Computed values

[DFT (r2SCAN)] β-tricalcium dinitride (0001): E_vac − E_F = 2.56 eV
[DFT (r2SCAN)] Ta5As4 (210) (I4/m, tetragonal): E_vac − E_F = 3.88 eV
[DFT (r2SCAN)] Hf2IrAl3 (P21/m), (20-1) surface: E_vac − E_F = 3.79 eV
[DFT (r2SCAN)] Fe2CoNi (211) (Fm-3m, cubic): E_vac − E_F = 4.29 eV
[DFT (r2SCAN)] FeCoBe2 (112) (I4/mmm, tetragonal): E_vac − E_F = 5.05 eV
[DFT (r2SCAN)] Ta2NbB2 (211) (P4/mbm, tetragonal): E_vac − E_F = 3.99 eV
[r²SCAN+rVV10] LaInBiSb (311) (C2/m, monoclinic): E_vac − E_F = 3.95 eV
[DFT (r2SCAN)] LaWB4 (Pbam), (010) surface: E_vac − E_F = 3.38 eV
[DFT (r2SCAN)] LaSnBi (Cmcm), (131) surface: E_vac − E_F = 3.72 eV
[DFT (r2SCAN)] L12 VRh3 (110): E_vac − E_F = 4.29 eV
[DFT (r2SCAN)] YNbB4 (11-28) (P6/mmm, hexagonal): E_vac − E_F = 3.52 eV
[DFT (r2SCAN)] TiTaReOs (12-38) (R-3m, rhombohedral): E_vac − E_F = 4.03 eV
[DFT (r2SCAN)] Nb4WSi3 (111) (I4/mcm, tetragonal): E_vac − E_F = 4.26 eV
[r²SCAN+rVV10] AgTe2 (P-3m1), (11-21) surface: E_vac − E_F = 5.01 eV
[DFT (r2SCAN)] HoScGa (201) (Pnma, orthorhombic): E_vac − E_F = 3.44 eV
[DFT (r2SCAN)] NaSc2Te4 (001) (P2/m, monoclinic): E_vac − E_F = 3.89 eV
[DFT (r2SCAN)] Fe3Ni (Pm-3n), (111) surface: E_vac − E_F = 4.09 eV
[DFT (r2SCAN)] Mo2Pt (Cmcm), (310) surface: E_vac − E_F = 4.56 eV
[DFT (r2SCAN)] Y5Ni2Rh3 (10-17) (R-3m, rhombohedral): E_vac − E_F = 3.22 eV
[r²SCAN+rVV10] SnBi2Sb2 (01-15) (R-3m, rhombohedral): E_vac − E_F = 4.21 eV
[DFT (r2SCAN)] YTaIr2Sb2 (102) (I-42d, tetragonal): E_vac − E_F = 3.96 eV
[DFT (r2SCAN)] BaPd (010) (Cmcm, orthorhombic): E_vac − E_F = 2.05 eV
[DFT (PBEsol)] W2Mo2C3 (0001) (P63/mmc, hexagonal): E_vac − E_F = 4.62 eV
[DFT (r2SCAN)] ScHfN2 (110) (P4/nmm, tetragonal): E_vac − E_F = 1.95 eV
[DFT (r2SCAN)] ScHf2N3 (P-3m1), (10-12) surface: E_vac − E_F = 1.93 eV
[DFT (r2SCAN)] CsCl-type LiAg (210) (Pm-3m, cubic): E_vac − E_F = 3.35 eV
[DFT (r2SCAN)] CaPt6O8 (100) (Pm-3, cubic): E_vac − E_F = 3.62 eV
[DFT (r2SCAN)] Fe4Al3 (001) (I4/mmm, tetragonal): E_vac − E_F = 3.89 eV
[DFT (r2SCAN)] AgCd3 (Pm-3m), (221) surface: E_vac − E_F = 4.11 eV
[DFT (PBEsol)] Y4GaS3 (01-18) (R-3m, rhombohedral): E_vac − E_F = 3.09 eV
[DFT (r2SCAN)] CaPtSi (520) (P213, cubic): E_vac − E_F = 3.85 eV
[DFT (r2SCAN)] Mo2TcSi (P42/mmc), (201) surface: E_vac − E_F = 4.55 eV